DFT results

formula; symmetry; system; theory; remark; result
NV; P63/mmc; starting from the NiAs-type structure; RPBE; doubtful: it includes the strain energy of another functional's geometry; relative energy vs. the P63/mmc polymorph 39.01 meV atom⁻¹
AsGa2P; R3m; -; LDA; -; "reciprocal of the direction-averaged inverse hole effective mass 0.146 m_0; Voigt–Reuss–Hill shear modulus 50.64 GPa; polycrystalline Young's modulus (Hill) 125.9 GPa; second-order elastic constant C11 158.0 GPa; second-order elastic constant C12 48.53 GPa"